Computed values

crystal  space group  functional  result
YbPS₄  I4₁/acd  r2SCAN  ab-plane hole mass 4.2 m₀; effective mass of holes in the c direction 11 m₀
cesium silver copper chloride Cs₂AgCuCl₄  Fddd  r²SCAN+rVV10  hole mass along the a-axis 10 m₀
Sr2AgGaF8  C2/m  r2SCAN  hole mass along the a-axis 2.1 m₀; hole effective mass perpendicular to the ab plane 12 m₀; hole effective mass along b 45 m₀
palladium gallium chromium oxide PdGaCrO₆  P4₂nm  r2SCAN  ab-plane hole mass 0.91 m₀
barium iron scandium oxide Ba₂FeScO₅  P2₁/m  r²SCAN+U  hole effective mass at 2° from the a axis 2.6 m₀; hole effective mass along b 3.8 m₀; effective hole mass along a direction tilted 2° from the normal to the a–b plane 5.4 m₀
CsRb2CuCl5  Ibam  r²SCAN+rVV10  hole effective mass along b 2.5 m₀; effective mass of holes in the c direction 4.2 m₀; hole mass along the a-axis 33 m₀
CaSb₂S₄  C2  r²SCAN+rVV10  effective hole mass along a direction tilted 16° from the c axis 0.78 m₀; hole effective mass along b 0.90 m₀; hole effective mass at 16° from the a* axis 3.6 m₀
Ba3MgGe2O8  P-3  r2SCAN  ab-plane hole mass 15 m₀; effective mass of holes in the c direction 2.8 m₀
C₁₅H₁₃ClN₄O  P1̄  r²SCAN+rVV10  effective mass of holes at an angle of 2° to [11̄1] 2.4 m₀; effective mass of holes at 16° to the b-axis 36 m₀
KTlPdBr4  Pmmm  r²SCAN+rVV10  hole mass along the a-axis 1.3 m₀; hole effective mass along b 2.0 m₀; effective mass of holes in the c direction 2.8 m₀
GdICl₂  C2/m  r²SCAN+rVV10  effective mass of holes at an angle of 18° to [101] 2.4 m₀; effective mass of holes at an angle of 14° to [101̄] 7.7 m₀; hole effective mass along b 13 m₀
LiYMo₂O₈ (lithium yttrium molybdate)  I4̄  r2SCAN  ab-plane hole mass 2.3 m₀; effective mass of holes in the c direction 12 m₀